Calculated properties

Within TPSS, SrMgIn2 (Fm-3m) is found to have a mean atomic volume of 27.5 Å3/atom.

Within r²SCAN+rVV10, HgPbZn$_3$S$_3$Te$_2$ (Cm, No. 8) is found to have a formation enthalpy of -0.55 eV/atom.

Within r²SCAN+D3(BJ)+SOC, BaSrGa2Al2 (P4mm) is found to have a DOS within ~0.4 eV of E$_F$ of 0.285 states/eV per atom.

Within PBEsol, Sr$_2$CdSn$_3$ (Cm, No. 8) is found to have a compression modulus of 40 GPa.